First-principles data

With r2SCAN meta-GGA, we obtain for Sc<sub>4</sub>Ga<sub>3</sub> (R-3) a Sc–Ga nearest-neighbor distance of 2.83 Å and a minimum Sc–Sc interatomic distance of 2.95 Å.
Calculations on KSrInCl<sub>6</sub> (P-31c) with r²SCAN+rVV10 yield an average QTAIM atomic volume of K of 21.7 Å3, an average QTAIM atomic volume of Sr of 19.2 Å3, an average QTAIM atomic volume of In of 13.5 Å3 and an average QTAIM atomic volume of Cl of 35.7 Å3.
With r2SCAN meta-GGA, we obtain for the 151Eu Mössbauer spectrum of KEu(CO3)2 (C2/c) a δ(Eu) relative to EuF<sub>3</sub> of -0.1 mm/s.
Calculations on LuRhAl (Pnma) with r2SCAN meta-GGA yield a per-atom electron population of the occupied Al(3p) states of 2.1 and a DOS-weighted average of E − E<sub>F</sub> over occupied Al 3p states of -3.09 eV.
With HSE06 hybrid DFT, we obtain for C<sub>8</sub>H<sub>16</sub>CuN<sub>2</sub>O<sub>5</sub> (Pmmn) a theoretical minimum direct energy gap of 3.52 eV.
With r²SCAN+rVV10, we obtain for C<sub>15</sub>H<sub>13</sub>N<sub>3</sub>OS<sub>2</sub> (P-1) an electron effective mass m* along a direction tilted 12° from the reciprocal axis a* of 1.9 mₑ, a m<sub>e</sub>* at 13° from b of 5.9 mₑ and an electron effective mass along a direction 14° from the reciprocal axis c* of 14 mₑ.
Calculations on MgTeO<sub>3</sub> (Pnma) with r2SCAN meta-GGA yield a ΔE<sub>hull</sub> of 64 meV/atom, a cohesive energy (E<sub>coh</sub>) of 4.35 eV atom⁻¹, a ρ of 4.85 g/cm³ and a SOC-corrected formation energy of -1.837 eV atom⁻¹.
With r2SCAN meta-GGA, we obtain for SrScIn (P4/nmm) an average QTAIM atomic volume of Sr of 24.6 Å3, an average QTAIM atomic volume of Sc of 15.3 Å3 and an average QTAIM atomic volume of In of 57.2 Å3.
Calculations on La<sub>2</sub>MgAg<sub>4</sub>Ga<sub>3</sub> (P-4m2) with r2SCAN meta-GGA yield a single-crystal elastic constant C11 of 102 GPa, a single-crystal elastic constant C12 of 52.3 GPa, a single-crystal elastic constant C13 of 68.1 GPa, a single-crystal elastic constant C33 of 83.2 GPa, a single-crystal elastic constant C44 of 29.0 GPa and a single-crystal elastic constant C66 of 20.2 GPa.
With r2SCAN meta-GGA, we obtain for WFe<sub>4</sub>Al (F-43m) a formation energy of 0.04 eV atom⁻¹.
With r2SCAN meta-GGA, we obtain for MgRh<sub>2</sub>PdC (P4/mmm) a density of states at the Fermi energy of 0.16 per eV per atom.
With r²SCAN+U+rVV10, we obtain for NiMn2I6 (C2/m) a magnetic moment of 0.89 μ_B/atom.
With r²SCAN shifted to the HSE06 gap, we obtain for FrAgF<sub>3</sub> (I4/mcm) a refractive index n (λ → ∞) of 2.16, a high-frequency dielectric constant ε<sub>∞</sub> of 4.65, a n(589 nm) of 2.68, a zero-frequency electronic birefringence Δn(0) of 0.661, a birefringence at a wavelength of 589 nm of 1.380 and a photon energy at which the direct absorption coefficient reaches 1 μm⁻¹ of 2.25 eV.
With r2SCAN meta-GGA, we obtain for YbRu2Al10 (Cmcm) (remark: metallic, and in good metals electrons carry most of the heat) a B/G of 1.60, a v<sub>l</sub> of 6.52 km s⁻¹, a transverse elastic wave velocity v<sub>t</sub> of 3.81 km s⁻¹, a v<sub>m</sub> of 4.23 km s⁻¹, a T<sub>Debye</sub> of 499 K and a κ<sub>L</sub>,min of 1.2 W/m·K.
Calculations on RhAsS<sub>4</sub> (C2/m) with r²SCAN+rVV10 shifted to the HSE06 gap yield a refractive index n (λ → ∞) of 3.40, a high-frequency dielectric constant ε<sub>∞</sub> of 11.5, a n(589 nm) of 4.01, a zero-frequency electronic birefringence Δn(0) of 0.498, a birefringence at a wavelength of 589 nm of 1.444 and a photon energy at which the direct absorption coefficient reaches 1 μm⁻¹ of 1.67 eV.
Calculations on K<sub>2</sub>CuCl<sub>3</sub> (Pnma) with r²SCAN+rVV10 yield a single-crystal elastic constant C11 of 43.3 GPa, a single-crystal elastic constant C12 of 11.7 GPa, a single-crystal elastic constant C13 of 16.2 GPa, a single-crystal elastic constant C22 of 43.6 GPa, a single-crystal elastic constant C23 of 22.0 GPa and a single-crystal elastic constant C33 of 43.6 GPa.
Calculations on Tl<sub>2</sub>ScPaSe<sub>4</sub> (P2/m) with r²SCAN+rVV10 yield a DOS-weighted average of E − E<sub>F</sub> over occupied Pa 5f states of -1.18 eV, a per-atom electron population of the occupied Se(4p) states of 4.5 and a DOS-weighted average of E − E<sub>F</sub> over occupied Se 4p states of -3.83 eV.
Calculations on Sr<sub>2</sub>Au<sub>4</sub>In<sub>2</sub>Al (I4/mmm) with r2SCAN meta-GGA yield a spectral width of the hyperbolic regime of 0.00 eV and an average interband contribution to Im(ε) in the 800–2500 nm range of 29.
Calculations on Ba4AsSe2I (P2/m) with r²SCAN+rVV10 yield a hole effective mass along the b axis of 0.33 mₑ, a m<sub>h</sub>* at 2° from [101] of 1.1 mₑ and a m<sub>h</sub>* at 3° from [10−1] of 5.9 mₑ.
With r2SCAN meta-GGA, we obtain for Ba<sub>2</sub>Hg<sub>3</sub>Pd<sub>7</sub>O<sub>14</sub> (C2/m) a formation energy of -0.98 eV atom⁻¹.
With r2SCAN meta-GGA, we obtain for Ti2CuAl (P4/mmm) a ħω_p of 3.34 eV, an rms electron group velocity at E<sub>F</sub> of 3.51 ×10⁵ m/s, a product of resistivity and mean free path of 16.8 ×10⁻¹⁶ Ω m², a lowest free-carrier plasma energy of 2.96 eV, a plasma frequency along the direction where it is highest of 3.51 eV and a resistivity × MFP along the best axis of 15.5 ×10⁻¹⁶ Ω m².
With r²SCAN+rVV10, we obtain for Ba<sub>2</sub>AgAuBi<sub>2</sub> (P-6m2) a R at λ = 450 nm of 42 %, a R at λ = 550 nm of 54 %, a R at λ = 633 nm of 54 % and a R at λ = 650 nm of 53 %.
Calculations on EuAl<sub>2</sub>Si<sub>2</sub> (P-3m1) with r2SCAN meta-GGA yield a Eu magnetic moment of 6.76 μB and a Si magnetic moment of -0.03 μB.
With r2SCAN meta-GGA, we obtain for BaLaAgSi3 (Fmmm) an average interband contribution to Im(ε) in the 800–2500 nm range of 17.
Calculations on NbCrB (Pnma) with r2SCAN meta-GGA yield a G-modulus of 179 GPa, an E of 441 GPa, a Poisson ratio (ν) of 0.23, a ρ of 7.53 g/cm³, a B of 273 GPa and an A^U of 0.21.
With r²SCAN+rVV10, we obtain for CaGaBi<sub>2</sub> (P4/nmm) a R at λ = 450 nm of 64 %, a R at λ = 550 nm of 64 %, a R at λ = 633 nm of 64 % and a R at λ = 650 nm of 63 %.
With r2SCAN meta-GGA, we obtain for BaLa2GeN4 (Cmcm) a Ge–N nearest-neighbor distance of 1.83 Å, a La–N nearest-neighbor distance of 2.47 Å and a Ba–N nearest-neighbor distance of 3.00 Å.
With r2SCAN meta-GGA, we obtain for YIrGa<sub>5</sub> (P4/mmm) a lightness in the CIE L*a*b* color space of 79, a redness (a*) of -1, a CIE b* of 4 and a C* of 4.
With r2SCAN meta-GGA, we obtain for Ba<sub>2</sub>PdH<sub>6</sub> (Cmce) an electric field gradient V<sub>zz</sub> at Ba of 0.82 ×10²¹ V/m², an EFG asymmetry parameter η at the Ba site of 0.17, a Ba quadrupolar coupling constant C<sub>Q</sub> (absolute value) of 4.69 MHz and a highest NQR transition frequency for Ba of 2.35 MHz.
Calculations on CaY<sub>4</sub>S<sub>6</sub> (Cmcm) with r2SCAN meta-GGA (remark: metallic, and in good metals electrons carry most of the heat) yield a B/G of 1.93, a v<sub>l</sub> of 5.68 km s⁻¹, a transverse elastic wave velocity v<sub>t</sub> of 3.14 km s⁻¹, a v<sub>m</sub> of 3.50 km s⁻¹, a T<sub>Debye</sub> of 368 K and a κ<sub>L</sub>,min of 0.83 W/m·K.
Calculations on Cs2AcPuS4 (P2/m) with r²SCAN+rVV10 yield an average QTAIM atomic volume of Cs of 37.9 Å3, an average QTAIM atomic volume of Ac of 25.0 Å3, an average QTAIM atomic volume of Pu of 21.6 Å3 and an average QTAIM atomic volume of S of 34.3 Å3.
Calculations on RhAuIn<sub>2</sub> (P4/mmm) with r2SCAN meta-GGA yield a spectral width of the hyperbolic regime of 0.00 eV and an average interband contribution to Im(ε) in the 800–2500 nm range of 30.